DFT results

When the Ba-Pd-Ag-Zn compound BaPdAgZn [R3m] is calculated with DFT (PBEsol), the electron-phonon resistivity at 300 K is 17.1 μΩ cm.
We ran DFT (PBEsol) on La$_{3}$Ge (lanthanum germanide) [Pm$\bar{3}$m] (remark: doubtful) and found that its electron-phonon resistivity at 300 K is 83.4 μΩ cm.
We ran DFT (PBEsol) on MgSrCu2 [P63/mmc] and found that its electron-phonon resistivity at 300 K is 10.6 μΩ cm.
We ran DFT (PBEsol) on CHf$_{3}$N$_{2}$ [P$\bar{6}$2m] (keeping the Nb$_{3}$CN$_{2}$ lattice) and found that its electron-phonon resistivity at 300 K is 39.8 μΩ cm.
We ran DFT (PBEsol) on AsBaCu$_{2}$P [I4mm] (keeping the BaRh$_{2}$AsP lattice) and found that its electron-phonon resistivity at 300 K is 27.7 μΩ cm.
When the Nb-W compound NbW [Cmmm] is calculated with DFT (PBEsol), the electron-phonon resistivity at 300 K is 4.4 μΩ cm.
When Y$_{2}$LaInO (yttrium lanthanum indium oxide) [P4/mmm] (keeping the Y$_{2}$ScInO lattice) is calculated with r2SCAN meta-GGA, the electron-phonon resistivity at 300 K is 31.0 μΩ cm.
We ran DFT (PBEsol) on Pd2AgZn [P4/mmm] and found that its electron-phonon resistivity at 300 K is 2.8 μΩ cm.
As measured, Cu3Pt (Fm-3m) has a resistivity of 1.8 μΩ cm (298 K, disordered, phonon part only). We ran r2SCAN meta-GGA on the Cu-Pt compound Cu$_{3}$Pt [I4/mmm] and found that its electron-phonon resistivity at 300 K is 2.8 μΩ cm.
We ran DFT (PBEsol) on PSTi [P4/nmm] and found that its electron-phonon resistivity at 300 K is 44.8 μΩ cm.
When the La-Pt-Cu-Ga compound LaPtCuGa [R3m] is calculated with r2SCAN meta-GGA, the electron-phonon resistivity at 300 K is 32.5 μΩ cm.
Experiment gives unstrained IrO2 (rutile, P42/mnm) a resistivity of 49 μΩ cm (300 K). When rutile IrO$_{2}$ (-1.2% (110) biaxial strain) is calculated with DFT (PBEsol), the electron-phonon resistivity at 300 K is 7.8 μΩ cm.
When the Ti-V-Mo-Pt compound TiVMoPt [F$\bar{4}$3m] is calculated with r2SCAN meta-GGA, the electron-phonon resistivity at 300 K is 49.4 μΩ cm.
When Cu$_{2}$PSe$_{4}$ [I$\bar{4}$2m] is calculated with DFT (PBEsol), the electron-phonon resistivity at 300 K is 106.9 μΩ cm.
We ran r2SCAN meta-GGA on the Ru-Rh compound Ru$_{5}$Rh [P$\bar{6}$2m] and found that its electron-phonon resistivity at 300 K is 11.2 μΩ cm.
We ran DFT (PBEsol) on BaRuRhP$_{2}$ (barium ruthenium rhodium phosphide) [I$\bar{4}$m2] and found that its electron-phonon resistivity at 300 K is 32.9 μΩ cm.